The (010) surface of monoclinic CdSnSbAs (Cc) (sites: 1) was studied in RPA, on RPBE's structures, where its adsorption energy of CH3 in the RPA equals 0.51 eV.

Within RPA, on RPBE's structures, the (010) surface of perovskite calcium iridate (sites: 1) is found to have an adsorption energy of CH3 in the RPA of 0.01 eV.